Formula & Space group & Case & Theory & Remark & Result & measured \\
\hline
TaCo₂B₂ & C2/m, monoclinic & - & r2SCAN & - & formation energy per atom -0.40 eV/atom & - \\
γ′-trinickel aluminide & - & - & derived from the RPA on the volume (on r2SCAN's orbitals) & - & density calculated in the random-phase approximation 7.42 g/cm³ & density 7.5 g/cm³ \\
Li₈Ti₄O₁₁ & P1, triclinic & - & r2SCAN & - & atomic volume 9.2 A^3/atom & - \\
MnCoAl₂ & P4/mmm, tetragonal & - & r2SCAN & - & maximum local moment m_max 2.90 μB; spontaneous magnetization 0.60 T; absolute value of the spin polarization at E_F 10 %; energy change from FM to the most stable non-FM ordering 58 meV per magnetic atom & - \\
beta-ThNi₂P₂ & - & - & r2SCAN & - & density 9.04 g/cm³; signed distance to the hull of all other phases (positive above) 44 meV atom⁻¹; cohesion energy 5.48 eV/atom; electronic density of states at the Fermi level N(E_F) 0.43 per eV per atom & - \\
HfFe₆Ga₆ & Immm, orthorhombic & - & r2SCAN & - & modulus of rigidity (G) 77 GPa; Young's modulus of elasticity 195 GPa & - \\
HfTaBeSi & P2₁/m, monoclinic & - & r2SCAN & - & net magnetization 0.00 μB/atom & - \\
vanadyl selenite & P2₁/c, monoclinic & - & r2SCAN+U & - & bulk modulus B_0 61 GPa & - \\
Ti₂NbSi & Cmcm, orthorhombic & - & r2SCAN+DMFT at 600 K with a fixed double counting, paramagnetic & - & energy gap from paramagnetic DMFT 0.0 eV; DMFT quasiparticle mass enhancement m*/m_b 1.15; instantaneous local moment from dynamical mean-field theory 1.717 μB; long-time local moment from DMFT 0.09 μB & - \\
MnAl₃ & I4/mmm, tetragonal & - & r2SCAN & - & modulus of rigidity (G) 73 GPa; Young's modulus of elasticity 168 GPa & - \\
rock-salt CaTe & Fm-3m & - & r2SCAN+rVV10 & - & net magnetization 0.00 μB/atom & - \\
wadsleyite-type cobalt orthosilicate & - & - & HSE06 & - & net magnetization 0.00 μB/atom & - \\
LiYAsH & P4/nmm & - & r2SCAN+rVV10 & - & density 4.65 g/cm³; signed distance to the hull of all other phases (positive above) 34 meV atom⁻¹; cohesion energy 3.96 eV/atom & - \\
CaNi3Zn2 & Cmmm & (100) surface, no spin & r2SCAN & - & surface energy γ 1.44 J m-2 & - \\
KYTe₂ & R-3m, rhombohedral & - & r2SCAN+rVV10 & - & net magnetization 0.00 μB/atom & - \\
orthorhombic perovskite samarium orthoferrite & - & - & r2SCAN & 4f moments left out & net magnetization 0.00 μB/atom & saturation moment per atom 0.0082 μB (orthoferrite, in a saturating field, weak ferromagnetic moment of canted antiferromagnet) \\
LiBeBO₃ & P-1, triclinic & - & r2SCAN & - & net magnetization 0.00 μB/atom & - \\
Ti₄CN₃ & C2/m, monoclinic & - & r2SCAN & - & modulus of rigidity (G) 205 GPa; Young's modulus of elasticity 498 GPa & - \\
Fe₃Ga₄ & C2/m, monoclinic & - & r2SCAN & - & bulk modulus B_0 125 GPa & - \\
YRh₂ & Fd-3m, cubic & - & r2SCAN & - & modulus of rigidity (G) 67 GPa; Young's modulus of elasticity 176 GPa & - \\
Ba₃Pd₇C₂ & R-3m, rhombohedral & - & PBEsol+DMFT at 600 K with a fixed double counting & - & magnetic-ion contribution to the states at the poorer edge of the DMFT gap (0 if there is no gap or a wide band sets it) 0.00 % & - \\
barium zinc tungstate & Fm-3m, cubic & - & r2SCAN & - & modulus of rigidity (G) 62 GPa; Young's modulus of elasticity 162 GPa & - \\
Mn₂NbS₆ & C2/m, monoclinic & - & r2SCAN & - & density 3.67 g/cm³; signed distance to the hull of all other phases (positive above) 53 meV atom⁻¹; cohesion energy 4.28 eV/atom; electronic density of states at the Fermi level N(E_F) 0.31 per eV per atom & - \\
Ti₂Mn₃Ge(20-21) surface & P6₃/mmc, hexagonal & - & r2SCAN & - & surface energy γ 1.87 J m-2 & - \\
Mo₂MnB₂ & P4/mbm, tetragonal & - & r2SCAN & - & atomic volume 10.7 A^3/atom & - \\
TiAsTe & Immm, orthorhombic & - & r2SCAN & - & density 6.83 g/cm³; signed distance to the hull of all other phases (positive above) 14 meV atom⁻¹; cohesion energy 4.03 eV/atom; electronic density of states at the Fermi level N(E_F) 0.12 per eV per atom & - \\
TaZn₂Al & P4/mmm, tetragonal & - & r2SCAN & - & formation energy per atom -0.21 eV/atom & - \\
LaMgGa & P-62m, hexagonal & - & r2SCAN+rVV10 & - & theoretical VBM–CBM gap 0.00 eV & - \\
AlB2 & P6/mmm & - & r2SCAN & - & formation energy per atom -0.04 eV/atom & formation enthalpy -16 kcal/mol (298 K) \\
CaPbAl₄O₈ & Imm2, orthorhombic & - & r2SCAN & - & atomic volume 12.8 A^3/atom & - \\
Ti₄AlC₃(10-12) surface & P6₃/mmc, hexagonal & - & r2SCAN & - & work function φ 3.50 eV & - \\
CsTaB₂O₆ & Pmn2₁, orthorhombic & - & HSE06 & - & formation energy per atom -2.68 eV/atom & - \\